DFT results

At the GW (G0W0@PBE) level, orthorhombic Ge3 Si5 [Cmm2] (P = 6 GPa) shows a computed band gap of 0.7 eV.
Experimentally, Si (Cmcm) has a band gap of 1.35 eV (Si24, quasi-direct). At the HSE06@PBE level, open-framework silicon (Si24) shows a computed band gap of 1.1 eV.
At the PBE0@PBE level, InGaAl4N6 [Cm] shows a computed direct band gap of 4.003 eV.
According to DFT (PBEsol), monoclinic nickel diarsenide (NiAs2) [C2/c] (+3% axial strain along [001] at fixed cross-section) has an E(ε) − E(0) of 13.67 meV/atom and a σ_uniaxial (tensile > 0) of 8.330 GPa.
According to DFT (PBE), cubic SrVO3 [Pm-3m] (P = 12 GPa) (remark: doubtful) has a highest spin magnetic moment among all atomic sites of 0.303 μB.
According to DFT (LDA), monoclinic Ag11 Ni1 Sb1 Sn3 [Pm] (under biaxial strain of -3% in the (100) plane) has a density of states within about 0.4 eV of the Fermi energy of 0.327 states/eV per atom.
At the MACE-MPA-0 (machine-learned potential) level, Ga2AlAs3 [I-4m2] shows a mean atomic volume of 24 Å³/atom.
According to DFT (PBEsol), cubic Ca1 O6 Re1 Sc1 Sr1 [F-43m] has a lattice constant a of 7.933 Å, a ρ of 6.052 g/cm^3 and an average nearest-neighbour interatomic distance of 2.114 Å.
At the DFT (PBE) level, orthorhombic Au1 In1 Se1 [Cmme] shows a mean atomic volume of 35 Å³/atom.
At the r²SCAN+rVV10 level, RbLiTa2O6 [Pmm2] shows an electron band mass of 0.49 mₑ.
According to DFT (PBEsol), D03 Fe3Ga has a net magnetization of 1.5 μ_B/atom.
At the DFT (PBE) level, monoclinic K1 Sb1 Se2 [P2/c] (+1.5% axial strain in the [001] direction) shows a first-shell Sb bond distance (max.) of 2.955 Å and a mean transverse strain ε_trans of -0.406 %.
According to DFT (PBEsol), tetragonal Hf1 O6 Sn2 Ti1 [I4mm] (P = 12 GPa) has a computed band gap of 1.4 eV.
According to DFT (PBEsol), rhombohedral In1 N2 Sc1 [R-3m] (under biaxial strain of +1.6% in the (0001) plane) has an E(ε) − E(0) of 8.062 meV/atom and an average in-plane stress (tensile positive) of 6.647 GPa.
According to DFT (PBEsol), monoclinic Ge1 N8 Si5 [Pm] has a computed direct band gap of 4.148 eV.
At the WC level, rhombohedral Cu1 P1 Te2 [R-3m] shows a ΔHf of 0.2 eV/atom.